Formula & Case & Method & Remark & ε(+1/0) − E$_{VBM}$, a-ZrO$_{2}$ [eV] \\
\hline
an O vacancy with added 2 F near the interface of amorphous ZrO2 on amorphous Al2O3 & 0.1 Å into the amorphous Al2O3 from interface 1 & TASK & one site in one model; one charge is only metastable; the glass itself may hold the carrier; includes a wider rearrangement of the stack; its depth differs with its charge; the same calculation in HSE06 missed its lab check & -0.08 \\
oxygen vacancy near the a-ZrO$_{2}$/a-SiO$_{2}$ interface & within a-ZrO$_{2}$, 1.3 Å beyond interface 2, first shell of 3 Zr & TASK & one site in one model; a metastable level in HSE06; the same calculation in HSE06 missed its lab check & 3.23 \\